[r²SCAN] ferroelectric LiNbO3 (space group R3c), platinum substituting for niobium (Pt_Nb), 1 out of 8: a = 5.122 angstrom, unit-cell edge length c = 13.81 angstrom, ⟨d_NN⟩ (dopant site, 6-fold coordination) = 1.989 angstrom, lattice volume change on a per-atom basis = -0.878 %